Calculated properties

| crystal | symmetry | case | theory | result | experiment |
|---|---|---|---|---|---|
| MoFeO4 | No. 109 | - | r2SCAN+U | density 5.47 g/cm3; energy relative to competing phases 30 meV per atom | MoFeO4 (β (MnMoO4 type, monoclinic), C2/m): density = 4.368 g/cm³ (X-ray density) |
| ZrMgY2Te6 | No. 43 | NM calculation | r2SCAN+rVV10 | density 5.40 g/cm3; E_coh per atom 4.46 eV atom⁻¹ | - |
| TeO3 | Fd-3m | - | r2SCAN | density 4.66 g/cm3; energy relative to competing phases 27 meV per atom; E_coh per atom 3.61 eV atom⁻¹ | TeO3 (R-3c): density = 5.1 g/cm³ |
| GaNiHf | No. 189 | - | r2SCAN | density 11.26 g/cm3; energy relative to competing phases -65 meV per atom; E_coh per atom 5.31 eV atom⁻¹; DOS at the Fermi level 0.25 per eV per atom | - |
| delafossite CuInO2 | R-3m | - | r2SCAN+U+rVV10 | density 6.44 g/cm3; energy relative to competing phases 15 meV per atom | - |
| TaTiLaN4 | No. 14 | - | r2SCAN | density 8.09 g/cm3; E_coh per atom 6.65 eV atom⁻¹ | - |
| MgF2 | No. 60 | - | r2SCAN | density 3.22 g/cm3; energy relative to competing phases 7 meV per atom; E_coh per atom 4.98 eV atom⁻¹ | MgF2 (P42/mnm): cohesive energy = 5.257 eV per atom (298 K); MgF2 (sellaite, P42/mnm): density = 3.14 g/cm³ |
| FeTm2C4 | No. 72 | - | r2SCAN | density 8.55 g/cm3; energy relative to competing phases -3 meV per atom; DOS at the Fermi level 0.02 per eV per atom | - |
| Al2Co20MnB7 | No. 225 | - | r2SCAN | density 7.94 g/cm3; energy relative to competing phases 44 meV per atom; E_coh per atom 5.12 eV atom⁻¹; DOS at the Fermi level 0.45 per eV per atom | - |
| Pt3NiCs5 | No. 189 | - | r2SCAN | density 6.00 g/cm3; E_coh per atom 2.68 eV atom⁻¹ | - |
| LiCa3IrO6 | R-3c | - | r2SCAN | density 5.24 g/cm3; energy relative to competing phases -7 meV per atom; E_coh per atom 5.31 eV atom⁻¹ | - |
| TiO7N2 | No. 147 | - | r2SCAN+rVV10 | density 3.02 g/cm3; energy relative to competing phases 277 meV per atom; E_coh per atom 4.36 eV atom⁻¹ | - |
| MnLi9F10 | No. 65 | - | HSE06 | density 2.77 g/cm3; energy relative to competing phases 48 meV per atom | - |
| Ir2BaO5 | No. 166 | - | r2SCAN | density 9.82 g/cm3; E_coh per atom 5.21 eV atom⁻¹ | - |
| WRuCoTe6 | No. 12 | - | r2SCAN+rVV10 | density 8.16 g/cm3; energy relative to competing phases 99 meV per atom; E_coh per atom 4.04 eV atom⁻¹; DOS at the Fermi level 0.35 per eV per atom | - |
| Mg9Bi2Te6 | No. 5 | - | rev-vdW-DF2 | density 4.00 g/cm3; energy relative to competing phases 60 meV per atom | - |